Within r2SCAN+rVV10, CoCp2 adsorbed on bare AlN(10-10) (associative (non-dissociative) adsorption at 1.08 nm⁻²) (remark: partly dissociated, with a bond stretched by over 18%; at best metastable, as a reacted form is lower in r2SCAN+rVV10) is found to have a maximum adsorption-induced C–H bond length change of 0.019 Å.